Calculated properties

bare Al(111) substrate, ordered monolayer of the phosphonic acid C7H9O3P (R-PO(OH)2 → RPO3H* + ½ H2, R = benzyl), 3.63 molecules per nm², 1 per cell; rev-vdW-DF2 (remark: not checked against measurements); work function of the bare surface 4.25 eV
amorphous La2Si2O7, reaction La-O + CH3OH → La-OCH3 + H-O of one molecule with one La-O bond, at one 2.36 Å bond picked for a low transition state, with the attacked La bonded to 6 O, and the leaving O to 1 Si and 2 La at angles of 101° and 165° to the bond, with the molecule beside it, before it reacts; r²SCAN+rVV10 (remark: a learned potential made the glass; other bonds change too); internuclear distance r between the attacked lanthanum and the leaving oxygen 2.42 Å; La···O separation of the attacked centre and the guest molecule's O 2.46 Å; distance between the O of the molecule and the transferred H 1.02 Å; distance between the leaving O and the transferred H 3.40 Å
F-43m InSb host with sulfur incorporated at 6.25% of the antimony lattice positions (9.0×10²⁰ cm⁻³), periodic array of neutral dopants, at the undoped r2SCAN+rVV10 lattice, no spin-orbit coupling; r2SCAN (remark: not checked against measurements; the doped cell's gap is inverted); root-mean-square matrix element for electron scattering by dopants, multiplied by the cell volume, at wavevector transfer 0.96 Å⁻¹ and 0.72 eV from the band edge 100 eV Å³
Ti2AlN (P63/mmc), interstitial V; optB86b-vdW on r²SCAN geometries; local magnetic moment on V 0 Bohr magnetons
Ir(111)-(2×2)-O (fcc hollow, 1/4 ML), gain peak (mostly the C-C stretch of CH bonded to two C and Pt; the higher in wavenumber of 2 such) in the infrared difference spectrum (after less before, reacting groups only, field normal to the surface, 20 cm-1 line width) of the step Pt(MeCp)Me3 → C9H15Pt* + H* (Pt(MeCp)Me3 dissociates at a C-H bond of the ring's methyl), 1.0 nm² cell; r²SCAN+rVV10 (remark: such values missed their lab check in r2SCAN+rVV10; the product may have lower forms); harmonic frequency 1495 cm⁻¹
gaseous NiCl2(cod), name: dichloro(1,5-cyclooctadiene)nickel; binary-encounter-Bethe (BEB) theory on Hartree-Fock orbitals with an ωB97M-V threshold (remark: not checked against measurements); σ_ion (total, electron impact, 10 eV) 0.0524 Å²
Ta₂C (P3̄m1, No. 164), vacancy-mediated migration of Ga, on Ta's site, paired with a vacancy of Ta; RPBE on r²SCAN geometries (remark: not checked against measurements; activation energies built on it missed their lab check); activation energy for migration within the (001) plane 3.52 eV; upper bound on the barrier to 3D long-range migration, E_m 5.26 eV; highest saddle-point energy for solute jumps, relative to the most stable solute–vacancy pair 3.52 eV
reaction SiH3CH3* → CH3* + SiH3* on Si-terminated PtSi(011) (axes b < a < c) precovered with 4.4 PF3 per nm², 1.58 nm² cell; harmonic transition-state theory on r²SCAN+rVV10//rev-vdW-DF2 (remark: the same calculation in rev-vdW-DF2 missed its lab check on clean surfaces' barriers; counts from the reactant's rearranged layer; the search may have missed a lower arrangement of the layer); log10(reaction probability per collision from the gas) at 300 °C, site blocking by the layer ignored -11.2
o-HfO₂ (Pca2₁, No. 29), N-H pair (N_O–Hᵢ), charge +2, at a 3-fold site of O, C1 symmetry, local vibrational mode: the 2nd highest of 4, a bend or wag of H across its bond to N; PBEsol at r²SCAN's lattice; harmonic vibrational frequency 1320 cm⁻¹
AlV₂C (P6₃/mmc, No. 194), interstitial Pd (Pdᵢ) diffusion; PBEsol on r²SCAN geometries (remark: not checked against measurements); activation energy for migration within the (001) plane 0.44 eV; upper bound on the barrier to 3D long-range migration, E_m 9.25 eV; transition-state solution energy of Pd, highest saddle, vs. elemental bulk Pd 2.46 eV
amorphous In-Ga-Zn oxide (In:Ga:Zn = 4:2:3), O atom (bonded to 3 In and 1 Zn; 3.50 Å from the defect) at an O vacancy holding one H (charge -1; as H on metal; the missing O was bonded to 3 In and 1 Zn; nearest metals In at 2.0 Å, In at 2.0 Å, Zn at 2.3 Å, In at 2.7 Å and Zn at 3.2 Å); HSE06 on r²SCAN geometries (remark: such values missed their lab check; a learned potential made the glass; it may ionize in a larger cell; metals trap two of the electrons, and in HSE06 such forms are almost never as stable as charge +1); NQCC C_Q for ¹⁷O 2.45 MHz
subsurface interstitial F under the Si/Ti-terminated Ti5Si3(0001) surface, the most weakly bound atom of an adsorbed layer of 4.2 F atoms/nm² (2 per cell), with the others left on the surface, most stable site 2.15 to 4.3 Å deep; BEEF-vdW on rescaled rev-vdW-DF2 geometries (remark: the same calculation in rev-vdW-DF2 missed its lab check on pure metals); energy relative to the adsorbed state F* 0.21 eV
GaN, F-Mn pair (F_N–Mn_Ga), charge -1, spin 5/2, about C1 symmetry, nucleus: Ga with 3 N at 1.96 to 2.03 Å and 1 F at 2.13 Å, 3.17 Å from the atom with the most spin; DD-PBE0 on HSE06 geometries (remark: the isotropic part lacks core polarization); isotropic hf interaction constant a of ⁶⁹Ga 30.1 MHz; ⁶⁹Ga anisotropic hyperfine parameter b (A∥ = a + 2b) 1.28 MHz
Al₂MgO₄ spinel, interstitial Fe atom; DD-RSH-CAM (remark: a lower state may be missing; less sure for a partly filled d or f shell; the host's gap may be too wide; this method missed its lab check); (3+/2+) CTL above the VBM 3.78 eV; (3+/2+) CTL below the CBM 5.46 eV; (2+/+) CTL above the VBM 7.17 eV; (2+/+) CTL below the CBM 2.07 eV; (+/-) CTL above the VBM 8.52 eV; (+/-) CTL below the CBM 0.71 eV
subsurface N migration toward the (100) surface of Rh, the most weakly bound atom of an adsorbed layer of 5.2 N atoms/nm² (3 per cell), with the others left on the surface, from its most stable site up to 2.15 Å deep to that on the surface; BEEF-vdW + harmonic transition-state theory on rescaled rev-vdW-DF2 geometries and vibrations (remark: not checked against measurements); common logarithm of the first-order rate constant (s⁻¹) at 200 °C 11.8; common logarithm of the first-order rate constant (s⁻¹) at 300 °C 12.0; common logarithm of the first-order rate constant (s⁻¹) at 400 °C 12.2
aqueous [Sn(C6H5O7)(OH)3]²⁻, octahedral, singlet, ligand bound by 1 alcohol O and 2 carboxyl O, protonated at carboxyl O; ligand, in any protonation state: citrate; ωB97M-V/SMD//B3LYP-D4 with no outer waters; HOMO energy -9.641 eV; energy of the lowest unoccupied molecular orbital (which may be diffuse) 0.575 eV; continuum solvation energy -750.6 kJ mol⁻¹; total dipole moment (COM origin) 7.79 D
CH₃C(CH₃)NCCH₃ adsorbate on NiAl(100), Al-terminated; optB88-vdW//rev-vdW-DF2 (remark: the same calculation in rev-vdW-DF2 missed its lab check); formation energy w.r.t. CH₄(g) + NH₃(g) + H₂(g) 3.17 eV
a single F adatom on bare RuAl(110); transition-state theory on r²SCAN+rVV10 with rev-vdW-DF2's prefactor (remark: this method missed its lab check on barriers; the slab's magnetism may be an artefact; only a scale, as the barrier is under 3 kT); adatom hop rate per path along the easy diffusion direction at 25 °C 3.4e+11 s⁻¹; adatom hop rate per path along the easy diffusion direction at 100 °C 5.1e+11 s⁻¹; adatom hop rate per path along the easy diffusion direction at 250 °C 8.1e+11 s⁻¹; adatom hop rate per path along the easy diffusion direction at 400 °C 1.1e+12 s⁻¹
the aqueous cleavage of the Sn-O bond of Sn(OH)2F-OSn(OH)3 (a cluster model of SnO2) by HF2⁻, 3 further explicit waters, etchant at 1 mol/L, a path on which the metal first binds the new group; ωB97M-V/SMD//B3LYP-D4 (remark: this method missed its lab check; includes the metal's uptake of water; the metal may hold too few waters; forms with a further bridge, which can be much lower, were left out); Gibbs free energy change from the separated reactants to the product complex at 25 °C -153.6 kJ mol⁻¹
ZnO, layered hexagonal, buckling suppressed by constraint, Si dopant on 4.17% and compensating V_cation on 4.17% of cation sites, stress-free, one quasi-random Zn44Si2O48 cell; PBEsol (remark: not checked against measurements); total energy difference with respect to the wurtzite phase 105.8 meV per formula unit
diffusion of the interstitial N along the coincidence interface of tetragonal MoSi2(110) with Ti(0001), matched at 4:9 surface cells, rotated by 0.1°, Ti strained by 2.8% and 2.5%; RPBE (remark: the same calculation in r2SCAN missed its lab check; an idealized interface; the defect probably lies lower away from the interface); point-defect segregation energy from bulk MoSi₂ (negative if exothermic) -5.08 eV
a-InGaZnO (In:Ga:Zn = 2:1:2), In atom (bonded to 6 O; to 5 O without the defect; 3.91 Å from the defect) at an O vacancy holding one H (charge -1; as H on metal; the missing O was bonded to 2 In and 1 Ga; nearest metals Ga at 1.6 Å, In at 1.6 Å, In at 2.8 Å, Ga at 3.2 Å and Zn at 3.5 Å); HSE06 on r²SCAN geometries (remark: such values missed their lab check, which had only other elements; a learned potential made the glass; it may ionize in a larger cell; metals trap two of the electrons, and in HSE06 such forms are almost never as stable as charge +1); ¹¹⁵In NMR quadrupolar coupling parameter C_Q 192 MHz
0.5 ML O(3-fold hollow)/Mo(110)-(2×1), surface Mo atom (bonded to O and 10 Mo, and to 2 O of the adsorbate; 1.0 Å below the adsorbate-free surface's top heavy atom) beside reacted 2,2,6,6-tetramethyl-3,5-heptanedione (enol) (split into C11H19O2 (on Mo) and H (on O)), coverage 0.55 per nm²; r²SCAN on r²SCAN+rVV10 geometries (remark: other products may be lower); atoms-in-molecules (AIM) charge on Mo in the ground state 0.74 e; Bader charge of Mo with the core hole (hole charge included) 0.29 e
LiIr3 (Imm2); r²SCAN + spin-orbit coupling (remark: not checked against measurements); G/A (ballistic) across (111) 1.02 ×10¹⁵ S/m²; mean ballistic G/A, averaged over all planes 0.885 ×10¹⁵ S/m²